## La$_2$In$_3$Al$_2$ (space group C2/m, no. 12)
r2SCAN results
lanthanum electric field gradient (V$_{zz}$): -3.78 ×10²¹ V/m²
asymmetry parameter of the electric field gradient at La: 0.82
magnitude of C$_Q$(La): 18.8 MHz
highest NQR transition frequency for La: 3.75 MHz
aluminum electric field gradient (V$_{zz}$): -1.99 ×10²¹ V/m²
asymmetry parameter of the electric field gradient at Al: 0.69

## BaCuCrTe3 (space group Cmcm)
r2SCAN+rVV10 results
barium electric field gradient (V$_{zz}$): -0.68 ×10²¹ V/m²
asymmetry parameter of the electric field gradient at Ba: 0.18
magnitude of C$_Q$(Ba): 3.90 MHz
highest NQR transition frequency for Ba: 1.96 MHz
copper electric field gradient (V$_{zz}$): -0.50 ×10²¹ V/m²
asymmetry parameter of the electric field gradient at Cu: 0.65

## CuInS2 (space group P3m1)
r2SCAN results
copper electric field gradient (V$_{zz}$): 6.26 ×10²¹ V/m²
asymmetry parameter of the electric field gradient at Cu: 0.00
magnitude of C$_Q$(Cu): 33.3 MHz
highest NQR transition frequency for Cu: 16.6 MHz
indium electric field gradient (V$_{zz}$): -12.0 ×10²¹ V/m²
asymmetry parameter of the electric field gradient at In: 0.00

## Rb$_2$ZrSeS$_2$ (space group Cmcm, no. 63)
r2SCAN+rVV10 results
rubidium electric field gradient (V$_{zz}$): -3.20 ×10²¹ V/m²
asymmetry parameter of the electric field gradient at Rb: 0.95
magnitude of C$_Q$(Rb): 10.3 MHz
highest NQR transition frequency for Rb: 5.88 MHz
zirconium electric field gradient (V$_{zz}$): 5.72 ×10²¹ V/m²
asymmetry parameter of the electric field gradient at Zr: 0.43